Computed values

1. indium gallium zinc oxide (InGaZnO4) (P2/m), complex of Li on the Zn site and W on the In site, Ga and Zn ordered in rows, charge +2, on the In site with 6 O at 2.15 to 2.21 Å, atom: Li with 5 O at 1.95 to 2.22 Å, part of the defect: r2SCAN ΔSCF (remark: such values missed their lab check, which had only other elements) Li 1s binding energy minus that of lithium substituting for zinc in charge state -1 0.94 eV, initial-state Li 1s binding-energy shift with respect to the Li_Zn defect with charge -1 0.93 eV, final-state screening term in ΔEB(Li 1s) relative to Li_Zn(q = -1) 0.01 eV
2. wurtzite OZn (P6_3mc), complex of Al on the Zn site and Li on the Zn site, charge 0, atom: Li with 4 O at 1.94 to 2.10 Å, part of the defect: PBEsol ΔSCF on r2SCAN geometries (remark: such values missed their lab check, which had only other elements) Li 1s binding energy minus that of lithium substituting for zinc in charge state -1 0.56 eV
3. low quartz (O2Si), complex of Sn on the Si site and interstitial Li, charge +1, atom: Li with 4 O at 1.96 to 1.97 Å and 1 Si at 2.57 Å, part of the defect: r2SCAN ΔSCF (remark: such values missed their lab check, which had only other elements) Li 1s binding energy minus that of interstitial lithium in charge state +1 -0.38 eV, initial-state term of ΔEB(Li 1s) (reference: interstitial Li, defect charge +1) -0.33 eV, final-state screening term in ΔEB(Li 1s) relative to Li_i(q = +1) -0.05 eV